According to r²SCANh, LiBGeS4 [I-4, tetragonal] (ordered I-4 structure with 78% unlike-atom pairs) (remark: doubtful: it includes the strain energy of another functional's geometry) has an energy relative to the I-4 order with 100% unlike pairs of 36.75 meV/atom.
According to HSE12s, KGaSiS4 [C2, monoclinic] (remark: doubtful: it includes the strain energy of another functional's geometry) has an energy relative to the I-4 order with 100% unlike pairs of 30.83 meV/atom.
At the vdW-DF3-opt1 level, Rb2CdGeSe4 [I-4, tetragonal] (ordered I-4 structure with 33% unlike-atom pairs) (remark: doubtful: it includes the strain energy of another functional's geometry) shows an energy relative to the I-4 order with 100% unlike pairs of 94.57 meV/atom.
At the r²SCAN level, Na2LiSbS4 [I-4, tetragonal] (ordered I-4 structure with 33% unlike-atom pairs) (remark: doubtful: it includes the strain energy of another functional's geometry) shows an energy relative to the I-4 order with 100% unlike pairs of 278.0 meV/atom.